{"compound": "Si(100)-(2×1):H,NH2 (one of each per dimer, NH2 at the same end of every dimer in a row)", "system": "band of the antisymmetric N-H stretch of NH2 bonded to Si (4 modes per cell), lateral cell size 1.2 nm²", "method": "r2SCAN+rVV10", "intensity-weighted average harmonic wavenumber [cm⁻¹]": 3567, "band position with Morse anharmonic correction [cm⁻¹]": 3408, "harmonic frequency ω of the deuterated analog (D for H) [cm⁻¹]": 2628}
{"compound": "(101)-oriented alpha-cristobalite SiO2 with 4.9 Q3 Si-OH surface sites per nm²", "system": "gain peak (mostly the rock of CH3 bonded to O) in the infrared difference spectrum (after less before, reacting groups only, field normal to the surface, 20 cm-1 line width) of the step O-H* + Si(nPr)(OMe)3 → O-Si(nPr)(OMe)2* + MeOH, lateral cell size 1.6 nm²", "method": "r2SCAN+rVV10", "remark": "such values missed their lab check in r2SCAN+rVV10; the product may have lower forms", "band position (harmonic approximation) [cm⁻¹]": 1209}